ThWB4 (space group Cmmm), Mn_W defect, 1 in 4 by DFT-PBEsol → density of states within about 0.4 eV of the Fermi level 0.365 states/eV per atom, spin polarisation near the Fermi level 4.93 %, net spin moment of the cell 1.179 μB, largest spin moment on one atom 0.749 μB
Sn, (110)-oriented slab, about 10 Å thick, with Si for the outermost Sn by DFT-PBE → work function 4.78 eV
Ag (space group Fm-3m), (111) surface, 14.0 Å film by EAM (force field) → surface energy 0.62 J/m2; vs experimental value: Ag (Fm-3m): mean surface energy = 1.13 J/m² (solid-vapor interface)
alpha-Ta2C (space group P-3m1), (10-10) surface, 5.4 Å film by DFT-PBE → mean distance to the nearest neighbour 2.127 Å, distance between the film's outermost nuclei 3.996 Å, shortest distance between two atoms 2.097 Å
Sc2In3AlN6 (space group P2/m) by DFT-r2SCAN (remark: doubtful) → hole mass (harmonic mean over directions) 0.614 m_e
Ta3CN2(010) surface (space group Amm2), 18.5 Å film by DFT-PBE → density of states within about 0.2 eV of the Fermi level 0.348 states/eV per atom
Sc3Ga2N5(110) surface (space group I4/mmm), 4.4 Å film by DFT-PBEsol → ionization energy 3.87 eV
Ba7Ga4As9 (space group Pmmn), Ge substituting for As (site 5 of 5), 1 in 18 by DFT-PBEsol (remark: doubtful) → density of states within about 0.4 eV of the Fermi level 0.167 states/eV per atom
Mo2S3Se, 2D slab by DFT-PBEsol (remark: doubtful) → ionization energy 6.00 eV
TiMoSi2(100) surface (space group Pmn21), 5.9 Å film by DFT-PBE → work function 4.43 eV
MgIn2Sb (space group Cm) by WC → volume 26.0 Å³/atom
LaCo4Zn (space group P-6m2) by DFT-PBEsol → volume 14.3 Å³/atom
BaSi2(11-20) surface (space group P6/mmm), 12.3 Å film by r2SCAN+SOC → density of states within about 0.2 eV of the Fermi level 0.319 states/eV per atom
SiO2 (space group P6322), neutral O vacancy (site 2 of 2), 36-atom cell, Si-rich by DFT-PBE → defect formation energy 1.06 eV
La3Al11 (space group C2/m), neutral Al vacancy (12-fold site), 28-atom cell by DFT-PBEsol → density of states within about 0.4 eV of the Fermi level 0.351 states/eV per atom
Sn2PbGeSi4O16 (space group Cm) by DFT-PBEsol → mean electron mass 0.31 m_e
Sc5InN6 (space group C2/m) by optB88-vdW → theoretical band gap 0.60 eV
VP, (10-10)-oriented slab, about 8 Å thick, with Se for the outermost P by DFT-PBEsol (remark: doubtful) → net moment 0.08 μB/atom
GaAlO3 (space group R32), V_Al[0] defect, 40-atom cell by DFT-PBEsol → net spin moment of the cell 3 μB, largest spin moment on one atom 0.328 μB
W2SeTe3 (space group Pm) by MACE-MPA-0 (machine-learned potential) (remark: doubtful: it includes the strain energy of another functional's geometry) → energy of formation -0.19 eV/atom
MgZn3O4(010) surface (space group Amm2), 11.5 Å film by DFT (LDA) (remark: doubtful: the cell's symmetry or starting geometry may have kept it from a lower structure) → ionization energy 6.29 eV
V2CO2 (space group I-4m2), 2D slab, 3 layers by DFT (LDA) → density of states within about 0.2 eV of the Fermi level 0.825 states/eV per atom, spin polarisation near the Fermi level 33.57 %, largest spin moment on one atom 0.234 μB
LuCoTeSe(11-20) surface (space group P3m1), 5.6 Å film by revPBE → work function 3.32 eV
L12 NbZn3 (space group Pm-3m), Cd_Zn defect, 1 in 24 by DFT-r2SCAN (remark: doubtful: it includes the strain energy of another functional's geometry) → substitution energy 0.72 eV
CaF2 (space group Fm-3m), Y substituting for Ca, 1 in 8 by DFT-PBE → lattice constant a 5.540 Å, mean distance from the doped site to its 8 nearest neighbours 2.358 Å, change in volume per atom 1.669 %
Co2Cu (space group P-3m1), Zn_Co defect, 1 in 18 by MACE-MPA-0 (machine-learned potential) → substitution energy -0.02 eV
W4S5Se3 (space group P1), V_W[0] defect (site 1 of 4), 24-atom cell by PBE+D3(BJ) → mean outward shift of the defect site's first shell of neighbours -0.011 Å, largest shift of a host atom 0.403 Å
GaTe (space group R3m), 2D slab, 3 layers by DFT (LDA) (remark: doubtful) → ionization energy 4.86 eV; vs experimental value: GaTe (C2/m): ionisation energy = 4.95 eV
2H delafossite CuInO2, Cu_i[0] defect, 32-atom cell by DFT-PBE → largest shift of a host atom 0.315 Å
Al, Pb_Al defect, 6.25% Pb by DFT-PBEsol → density of states within about 0.4 eV of the Fermi level 0.399 states/eV per atom
scheelite-type PbMoO4(001) surface, 9.0 Å film by DFT-PBEsol → electron affinity 4.47 eV
GaAlS3(100) surface (space group C2/m), 15.1 Å film by DFT-r2SCAN → ionization energy 6.63 eV